First-principles data

DFT (r2SCAN) predicts that an H atom (neighbours Zn at 1.76 Å (which has 4 O); nearest O at 2.40 and 2.43 Å) with the most spin in its sphere at interstitial H (charge 0; as H on metal; nearest metals Zn at 1.8 Å, Zn at 2.4 Å, Ga at 2.4 Å, In at 2.5 Å and In at 2.9 Å) in non-crystalline InGaZnO4 (remark: a learned potential made the glass; this form is never the stable one in HSE06) has an isotropic ¹H hyperfine coupling of 930 MHz, a principal ¹H hyperfine value (smallest in size) of 928 MHz, a principal ¹H hyperfine value (middle in size) of 930 MHz and a principal ¹H hyperfine value (largest in size) of 931 MHz.